| Crystal | Case | Method | Remark | Interatomic distance between the attacked and leaving silicon atoms [Å] | Si···Br separation of the attacked centre and the guest molecule's Br [Å] | Interatomic distance between the reacting molecule's Br and the migrating H [Å] | Leaving Si–transferred H separation [Å] |
|---|---|---|---|---|---|---|---|
| glassy SiO_x at x = 1.75 (Si$_{40}$O$_{70}$ structural model) | reaction Si-Si + HBr → Si-Br + H-Si of one molecule with one Si-Si bond, at one 2.37 Å bond picked for a low transition state, with the attacked Si bonded to 3 O and 1 Si, and the leaving Si to 3 O and 1 Si at angles of 107°, 110° and 112° to the bond, in the product | r2SCAN+rVV10 | the glass is a bond-switching model | 3.70 | 2.21 | 2.74 | 1.44 |